First-principles data

[r2SCAN+U] KTlFe2O4 (R-3): formation enthalpy = -1.57 eV/atom
[r2SCAN] Cu2SiO4 (#121): calculated band gap = 0.94 eV
[r2SCAN+rVV10] K2CoO3 (C2/m): mean atomic volume = 17.2 Å³ per atom
[r2SCAN+rVV10] Cs2P2S6 (#71): ρ = 2.94 g/cm³, E_hull (compound itself excluded from the hull) = -66 meV atom⁻¹, cohesive energy Ec = 3.56 eV/atom
[PBE] chalcopyrite-type CuPN2: magnetization M = 0.00 μB per atom
[r2SCAN] Sr2Lu2Hg3O8 (R-3m): mean atomic volume = 17.4 Å³ per atom
[r2SCAN+D4] LiOH·4H2O (P1): magnetization M = 0.00 μB per atom
[DD-r2SCANH with spin-orbit coupling] ZnScInS4 (#74): calculated band gap = 2.65 eV